Computed values

- CsIrTe₂ (cesium iridium telluride) [P6₃/mmc]: SOGGA11 compression modulus 36 GPa
- intermetallic ZrAg₂In [P4mm]: PET-OMAD-S (machine-learned potential) compression modulus 101 GPa
- Ga2S5 [C2/m]: rVV10 compression modulus 25 GPa
- Y2Au3Si [R-3m]: GGA-PBEsol compression modulus 120 GPa
- Hf4S3Se3Te2 [P3m1]: rVV10 compression modulus 34 GPa
- intermetallic CaNi₂PdZn₂ [P3̄m1]: HSE compression modulus 79 GPa
- La₃YO₈ (lanthanum yttrium oxide) [Cm]: GGA-PBEsol compression modulus 109 GPa
- AlNiPSe [R3m]: GGA-PBEsol compression modulus 88 GPa
- Ba₂PdH₄ (barium palladium hydride) [I4/mmm]: PET-MAD-S 1.6 (machine-learned potential) compression modulus 30 GPa
- BaCa₂Si₆ (barium calcium silicide) [R3̄]: PET-OMAD-S (machine-learned potential) compression modulus 59 GPa
- intermetallic LaPtGa₃ [I4mm]: PET-OMAD-S (machine-learned potential) compression modulus 91 GPa
- CGe₄Sn [P3m1]: GGA-PBEsol compression modulus 69 GPa
- InGa₅As₆ (indium gallium arsenide) [P3m1]: GGA-PBEsol compression modulus 65 GPa
- HfRhCuSi₂ (hafnium rhodium copper silicide) [I4̄m2]: GGA-PBEsol compression modulus 186 GPa
- CHf₃N₃Ti [Pm3̄m]: MACE-MPA-0 (machine-learned potential) compression modulus 298 GPa
- CdZn3Se3Te [R3m]: PET-MAD-S 1.6 (machine-learned potential) compression modulus 53 GPa
- Cd₂Si (cadmium silicide) [Fm3̄m]: vdW-DF2 compression modulus 32 GPa
- Cr₂InB₂ (chromium indium boride) [Cmmm]: GGA-PBEsol compression modulus 197 GPa
- Na₂InRhCl₆ (sodium indium rhodium chloride) [R3]: GGA-PBEsol compression modulus 17 GPa
- P₂PtSi [P4̄m2]: DFT-LDA compression modulus 130 GPa
- Ge₃O₈Pb [R3̄]: MACE-MPA-0 (machine-learned potential) compression modulus 183 GPa
- intermetallic Pd₂InGa [P4/mmm]: MACE-MPA-0 (machine-learned potential) compression modulus 108 GPa
- Br₂CuLi₄N [Immm]: HISS compression modulus 37 GPa
- Ni₅Sb (nickel antimonide) [Cmmm]: GGA-PBEsol compression modulus 205 GPa